{"formula": "Y2Mg3Rh8Bi3", "sg": "P4/mmm", "xc": "r2SCAN", "average volume per atom [Å³/atom]": 17.4}
{"formula": "BiBaRb", "sg": "#62", "xc": "r2SCAN", "average volume per atom [Å³/atom]": 48.0}